Computed values

Sc3LaAs4Te4 (Pm); PBEsol; cell volume per atom 23.1 Å³ per atom
ordered CaSn0.5Ge0.5Se2 (P2/m), neutral Se vacancy (next to 3 Ca, 1 Ge and 2 Sn), 32-atom simulation cell, with respect to the elemental phases; r2SCAN+rVV10 (remark: doubtful: it includes the strain energy of another functional's geometry); E_f 3.04 eV
Si2SO3 (C2); r²SCAN; formation energy per atom -2.42 eV per atom
Ta2WSi2 (P4/mbm), (100) surface, 13.1 Å film; optB88-vdW; vacuum work function 4.72 eV
VTiO4(010) surface (P2_1/m), 3.7 Å thick; MACE-MPA-0+D3(BJ) (machine-learned potential); surface formation energy 0.48 J/m²
RhLiRb2H6(11-20) surface (P-3m1), 11.8 Å thick; r²SCAN; surface formation energy 0.35 J/m²
Zr3Mg (P4/mmm), neutral Zr vacancy (next to 12 Zr), 36-atom supercell, Mg-rich conditions; r²SCAN; E_f 2.91 eV
Au9Mg2 (P-1), neutral Au vacancy (site 1 of 5), 33 atoms per supercell; PBEsol; N(E) within ~0.4 eV of E_F 0.271 states/eV per atom
ZnSrC2O6 (R-3), Se on the O site, substitution level 1/24; r2SCAN+D3(BJ)-ATM; calculated maximum gap around the Fermi energy 3.723 eV; calculated E_LUMO − E_HOMO 3.723 eV
YAlSi, (110) film, about 7 Å thick (on the ordered crystal's own axes), with Cd for the outermost Al; SOGGA; vacuum work function 3.87 eV
TlMgCsF4 (I4mm), neutral F vacancy (2-fold site), 35 atoms per supercell; PBEsol; total magnetization of the cell 1 μ_B; highest spin moment of any atom 0.030 μ_B
ordered In0.5Al0.5P0.75As0.25 (P3m1), neutral In vacancy (site 2 of 2), 32-atom simulation cell, with respect to the elemental phases; r²SCAN (remark: doubtful); E_f 4.28 eV